First-principles data

compound & case & functional & remark & energy change from the stoichiometric interface (relative to F2 at 0 K, uncorrected) [eV per F added] \\
\hline
a shorted capacitor of polar (Pca21) Hf0.5Zr0.5O2 (001) between Ta-ended TaN(111) electrodes & 8 cation planes thick, ordered alloy, rock-salt TaN strained to fit the film, abrupt single-domain model, polarization counted from cubic fluorite, with 1/2 F added for each outermost cation at its top interface, polarized away from the top interface & RPBE on r2SCAN+rVV10 geometries & not checked against measurements; an electrode reconstructed; an electrode reconstructed in the reference capacitor; includes any change in the interface's reconstruction & -3.42 \\
MFM capacitor at V = 0 (film: Pca21 ZrO2 (001), both electrodes: W (110)) & 8 cation planes thick, bcc W strained to fit the film, abrupt single-domain model, polarization counted from cubic fluorite, with 1/2 F added for each outermost cation at its top interface, polarized toward the top interface & r2SCAN+rVV10 & not checked against measurements; includes any change in the interface's reconstruction & -4.27 \\